With DD-r2SCAN, we obtain for the H-F pair ($\mathrm{H_{i}}$–$\mathrm{F_{O}}$) in monoclinic HfO$_{2}$ (3-fold Hf-coordinated O site, mean distance 2.08 Å, total magnetic moment 0 μB for q = 0 and 1 μB for q = -1) (remark: one charge is never the lowest (negative U); the host also self-traps holes; such values missed their lab check) a classical (Franck-Condon) emission energy for radiative hole capture at charge -1 of 5.05 eV.